First-principles data

r²SCAN+rVV10 predicts that a free-standing (211) film of 5 cation layers cut from antipolar orthorhombic (Pbca) ZrO2 (indexed on a 10.1 × 5.3 × 5.1 Å cell, at -1.5% biaxial strain, bare) (remark: not checked against measurements) has an in-plane stress along the cell's 7.21 Å edge (of the equally strained bulk crystal, positive if tensile) of -6.39 GPa, an in-plane stress perpendicular to the cell's 7.21 Å edge (of the equally strained bulk crystal, positive if tensile) of -6.51 GPa, an in-plane shear stress magnitude along the cell's 7.21 Å edge (of the equally strained bulk crystal) of 0.61 GPa, a surface stress along the cell's 7.21 Å edge (positive if tensile) of 4.00 N/m, a surface stress perpendicular to the cell's 7.21 Å edge (positive if tensile) of 3.93 N/m and a magnitude of the shear surface stress along the cell's 7.21 Å edge of 0.25 N/m.